Simulation summary

InAl7N8 (space group Cm) was studied in r2SCAN (remark: signs depend on the cell's orientation), where its piezoelectric matrix element d31 (strain-charge form) equals 0.0 pC/N, its piezoelectric matrix element d32 (strain-charge form) equals 0.6 pC/N, its piezoelectric matrix element d33 (strain-charge form) equals -0.5 pC/N and its piezoelectric matrix element d35 (strain-charge form) equals -3.1 pC/N.

Within r²SCAN+rVV10 and r²SCAN, SnP2Se3S3 (space group R3) (remark: signs depend on the cell's orientation) is found to have a piezoelectric matrix element d11 (strain-charge form) of 0.1 pC/N, a piezoelectric matrix element d14 (strain-charge form) of -9.9 pC/N, a piezoelectric matrix element d15 (strain-charge form) of 2.3 pC/N, a piezoelectric matrix element d22 (strain-charge form) of -1.3 pC/N, a piezoelectric matrix element d31 (strain-charge form) of 0.6 pC/N and a piezoelectric matrix element d33 (strain-charge form) of -2.3 pC/N.

Within r2SCAN, Cu2ZnSiS4 (space group Pmn21) (remark: signs depend on the cell's orientation) is found to have a piezoelectric matrix element d15 (strain-charge form) of -1.6 pC/N, a piezoelectric matrix element d24 (strain-charge form) of -1.8 pC/N, a piezoelectric matrix element d31 (strain-charge form) of -0.8 pC/N, a piezoelectric matrix element d32 (strain-charge form) of -1.2 pC/N and a piezoelectric matrix element d33 (strain-charge form) of 1.8 pC/N.

Within r2SCAN, ZnGaAlSe4 (space group I-4) (remark: signs depend on the cell's orientation) is found to have a piezoelectric matrix element d14 (strain-charge form) of 1.8 pC/N, a piezoelectric matrix element d15 (strain-charge form) of 0.3 pC/N, a piezoelectric matrix element d31 (strain-charge form) of 0.0 pC/N and a piezoelectric matrix element d36 (strain-charge form) of 2.6 pC/N.

ZnAl2TeSe3 (space group P1) was studied in r²SCAN+rVV10 and r²SCAN (remark: signs depend on the cell's orientation), where its piezoelectric matrix element d11 (strain-charge form) equals -0.3 pC/N, its piezoelectric matrix element d12 (strain-charge form) equals -0.2 pC/N, its piezoelectric matrix element d13 (strain-charge form) equals 0.0 pC/N, its piezoelectric matrix element d14 (strain-charge form) equals 2.2 pC/N, its piezoelectric matrix element d15 (strain-charge form) equals 0.7 pC/N and its piezoelectric matrix element d16 (strain-charge form) equals 0.0 pC/N.

SiTe (space group Cmc21) was studied in r²SCAN+rVV10 and r²SCAN (remark: signs depend on the cell's orientation), where its piezoelectric matrix element d15 (strain-charge form) equals -21.8 pC/N, its piezoelectric matrix element d24 (strain-charge form) equals 13.2 pC/N, its piezoelectric matrix element d31 (strain-charge form) equals 2.0 pC/N, its piezoelectric matrix element d32 (strain-charge form) equals -7.6 pC/N and its piezoelectric matrix element d33 (strain-charge form) equals -3.5 pC/N.

Within r2SCAN, half-Heusler NbRuSb (space group F-43m) (remark: signs depend on the cell's orientation) is found to have a piezoelectric matrix element d14 (strain-charge form) of -20.5 pC/N.

Within r2SCAN, Mg2InNbO6 (space group R3) (remark: signs depend on the cell's orientation) is found to have a piezoelectric matrix element d11 (strain-charge form) of -1.8 pC/N, a piezoelectric matrix element d14 (strain-charge form) of 3.4 pC/N, a piezoelectric matrix element d15 (strain-charge form) of 10.7 pC/N, a piezoelectric matrix element d22 (strain-charge form) of 3.1 pC/N, a piezoelectric matrix element d31 (strain-charge form) of 0.0 pC/N and a piezoelectric matrix element d33 (strain-charge form) of -0.6 pC/N.

Mg2ZnO3 (space group Cmc21) was studied in r2SCAN (remark: signs depend on the cell's orientation), where its piezoelectric matrix element d15 (strain-charge form) equals -8.6 pC/N, its piezoelectric matrix element d24 (strain-charge form) equals -8.4 pC/N, its piezoelectric matrix element d31 (strain-charge form) equals -7.8 pC/N, its piezoelectric matrix element d32 (strain-charge form) equals -7.9 pC/N and its piezoelectric matrix element d33 (strain-charge form) equals 18.1 pC/N.

ScSnMoO6 (space group P42nm) was studied in PBEsol+U (remark: signs depend on the cell's orientation), where its piezoelectric matrix element d15 (strain-charge form) equals 1.8 pC/N, its piezoelectric matrix element d31 (strain-charge form) equals 0.3 pC/N and its piezoelectric matrix element d33 (strain-charge form) equals -2.1 pC/N.

TiRuAl2 (space group F-43m) was studied in r2SCAN (remark: signs depend on the cell's orientation), where its piezoelectric matrix element d14 (strain-charge form) equals -2.6 pC/N.

Mg2FeSbO6 (space group R3) was studied in r²SCAN+U and HSE06 (remark: signs depend on the cell's orientation), where its piezoelectric matrix element d11 (strain-charge form) equals 0.0 pC/N, its piezoelectric matrix element d14 (strain-charge form) equals 0.5 pC/N, its piezoelectric matrix element d15 (strain-charge form) equals 4.5 pC/N, its piezoelectric matrix element d22 (strain-charge form) equals 1.5 pC/N, its piezoelectric matrix element d31 (strain-charge form) equals -0.8 pC/N and its piezoelectric matrix element d33 (strain-charge form) equals 2.2 pC/N.

KLaGeSe4 (space group P21) was studied in r²SCAN+rVV10 and r²SCAN (remark: signs depend on the cell's orientation), where its piezoelectric matrix element d14 (strain-charge form) equals 0.6 pC/N, its piezoelectric matrix element d16 (strain-charge form) equals -1.1 pC/N, its piezoelectric matrix element d21 (strain-charge form) equals 0.9 pC/N, its piezoelectric matrix element d22 (strain-charge form) equals 12.2 pC/N, its piezoelectric matrix element d23 (strain-charge form) equals -6.1 pC/N and its piezoelectric matrix element d25 (strain-charge form) equals 0.6 pC/N.

Within r²SCAN+U and HSE06, CaY3Ti4O12 (space group P1) (remark: signs depend on the cell's orientation) is found to have a piezoelectric matrix element d21 (strain-charge form) of -0.6 pC/N, a piezoelectric matrix element d22 (strain-charge form) of 0.9 pC/N, a piezoelectric matrix element d23 (strain-charge form) of -0.8 pC/N, a piezoelectric matrix element d24 (strain-charge form) of -0.5 pC/N, a piezoelectric matrix element d25 (strain-charge form) of 0.5 pC/N and a piezoelectric matrix element d26 (strain-charge form) of -2.4 pC/N.

BaTi2O5 (space group C2) was studied in r2SCAN (remark: signs depend on the cell's orientation), where its piezoelectric matrix element d14 (strain-charge form) equals -1.7 pC/N, its piezoelectric matrix element d16 (strain-charge form) equals -1.4 pC/N, its piezoelectric matrix element d21 (strain-charge form) equals 1.8 pC/N, its piezoelectric matrix element d22 (strain-charge form) equals -9.9 pC/N, its piezoelectric matrix element d23 (strain-charge form) equals 4.2 pC/N and its piezoelectric matrix element d25 (strain-charge form) equals -1.9 pC/N.

Within r2SCAN, BiZn2SbO6 (space group R3) (remark: signs depend on the cell's orientation) is found to have a piezoelectric matrix element d11 (strain-charge form) of 1.4 pC/N, a piezoelectric matrix element d14 (strain-charge form) of 1.6 pC/N, a piezoelectric matrix element d15 (strain-charge form) of -10.8 pC/N, a piezoelectric matrix element d22 (strain-charge form) of -0.6 pC/N, a piezoelectric matrix element d31 (strain-charge form) of 3.7 pC/N and a piezoelectric matrix element d33 (strain-charge form) of -26.2 pC/N.